First-principles data

With SevenNet-l3i5 (machine-learned potential), we obtain for CoNiB2 in Amm2 a wavenumber of the lowest-lying optical phonon at the Brillouin zone centre (negative if imaginary) of 176.3 cm^-1.
Calculations on ScInGa2O6 in P-3m1 with SevenNet-l3i5 (machine-learned potential) yield a wavenumber of the lowest-lying optical phonon at the Brillouin zone centre (negative if imaginary) of 93.39 cm^-1.